Calculated properties

1. Ta3Cr, (110) film, about 9 Å thick, with Mo for the outermost Cr: optPBE-vdW work function 4.8 eV
2. YZnRhGe₂ in I4̄m2, neutral Rh vacancy (V_Rh), 25-atom simulation cell, with respect to the elemental phases: DFT-HSE06 (remark: doubtful: it includes the strain energy of another functional's geometry) energy of formation 1.8 eV
3. Ti₅Mn₄Co in P4/mmm, neutral Ti vacancy (V_Ti) (site 2 of 3), 40-atom simulation cell, with respect to the elemental phases: DFT-r2SCAN (remark: doubtful) energy of formation 3.3 eV
4. polar orthorhombic zirconia, Cu atom occupying a Zr lattice site (Cu_Zr), substitution level 1/8: DFT-PBEsol substitution energy E_sub 11.4 eV
5. Sc₂IrNi₃ in R3̄m, neutral Ni vacancy (V_Ni), 24-atom simulation cell, with respect to the elemental phases: DFT-r2SCAN energy of formation 2.0 eV
6. Ti₂CrRh in P4/mmm, neutral antisite Ti on the Rh sublattice (Ti_Rh), 32-atom supercell: DFT-r2SCAN (remark: doubtful: the result may have an error that comes from the set-up or the analysis) average outward displacement of the defect's nearest neighbors 0.011 Å
7. Ga₄Al₄N₇P in Cm, neutral Al vacancy (V_Al) (site 2 of 4), 32-atom simulation cell, with respect to the elemental phases: MACE-MPA-0 (machine-learned potential) (remark: doubtful: a label or description may not fit the structure that was computed) energy of formation 2.8 eV
8. Mn₅Ga₆(010) surface in Immm, 9.2 Å thick film: DFT-r2SCAN surface formation energy 1.4 J/m²